DFT results

ordered Sn0.5Ge0.25Si0.25 (R3m) by GGA-PBE => lattice constant a 4.315 Å, lattice constant c 21.69 Å
Na2Cd3S4 (P-43m) by GGA-PBEsol => lattice constant a 6.052 Å
TaW2N3 (Amm2), C on the N site (C_N) (next to 6 W), (100) biaxial strain ε = -1.5% ({0001} in hexagonal indices), 6.67% C substitution by GGA-PBEsol => lattice constant a 2.893 Å, lattice constant b 2.830 Å, lattice constant c 14.71 Å, mean distance from the doped site to its 6 nearest neighbours 2.163 Å, change in volume per atom -0.229 %
ordered Cd0.5Zn0.5O (R3m) by GGA-PBEsol => lattice constant a 3.359 Å, lattice constant c 17.01 Å
ordered Hf0.5Ti0.5N (P-3m1) by r²SCAN => lattice constant a 3.080 Å, lattice constant c 5.349 Å
Au5CuSn6 (P-3m1) by GGA-PBE => lattice constant a 4.383 Å, lattice constant c 16.64 Å, density 10.56 g/cm³, mean distance to the nearest neighbour 2.800 Å, shortest distance between two atoms 2.615 Å
LaTi2TaO8 (I-4m2) by GGA-PBE => lattice constant a 7.094 Å, lattice constant c 6.390 Å
ZrTi2N3 (P-3m1), Mn on the Ti site (Mn_Ti), 1 out of 8 by GGA-PBE => lattice constant a 3.104 Å, lattice constant c 7.556 Å, mean distance from the doped site to its 6 nearest neighbours 2.204 Å, change in volume per atom 0.531 %
SnPbSeTe (R3m), Bi on the Sn site (Bi_Sn), 1 out of 7 by rVV10 => lattice constant a 4.495 Å, mean distance from the doped site to its 6 nearest neighbours 3.127 Å, change in volume per atom -0.534 %
W5S4Se2Te4 (Cm) by r2SCAN+D3(BJ) => lattice constant a 19.07 Å, lattice constant b 3.341 Å, lattice constant c 10.20 Å, β of the conventional cell 93.45 °
ordered Ge1.5Si1.5N4 (P-6), C on the N site (C_N) (next to 3 Si), 12.5% C doping by GGA-PBEsol => lattice constant a 7.981 Å, lattice constant c 2.968 Å, mean distance from the doped site to its 3 nearest neighbours 1.845 Å, change in volume per atom 2.913 %
ZnSe (Imm2), P on the Se site (P_Se), biaxial ε∥ = -0.75% on (110), doping level 1/16 by GGA-PBEsol => lattice constant a 3.957 Å, lattice constant b 3.990 Å, lattice constant c 5.596 Å, mean distance from the doped site to its 4 nearest neighbours 2.290 Å, change in volume per atom -0.501 %